Computed values

HSE06 run on Lu₃Sc₃TaO₁₂ (R3, #146) finished: volume per atom = 12.1 A^3/atom